First-principles data

[r2SCAN+rVV10] MgSbS2Br (C2/m): volumetric mass density = 4.16 g/cm³, E_compound − E_competing phases = -26 meV atom⁻¹, atomization energy per atom = 3.47 eV/atom
[r²SCAN] KBa₂Bi₂O₇ (I4mm, tetragonal): shear modulus G = 50 GPa, Young modulus = 127 GPa
[r²SCAN] KCd₂GaTe₄ (I4̄, tetragonal): volumetric mass density = 4.67 g/cm³, atomization energy per atom = 2.43 eV/atom
[r²SCAN] Lu₂MgBi₃ (P6₃/mcm, hexagonal): volumetric mass density = 9.27 g/cm³, E_compound − E_competing phases = 85 meV atom⁻¹, atomization energy per atom = 3.48 eV/atom, DOS(E_F) = 0.34 per eV per atom
[r²SCAN] Lu2TiO5 (C2/c): incompressibility = 163 GPa
[r2SCAN+rVV10] LaAuO (P2₁3, cubic): magnetic moment = 0.0 Bohr magnetons per atom
[r²SCAN] Ce₃Co₂Pd₂P₄ (Immm, orthorhombic): magnetic moment = 0.1 Bohr magnetons per atom
[r2SCAN+rVV10] RbTlSe (Pnma, orthorhombic): magnetic moment = 0.0 Bohr magnetons per atom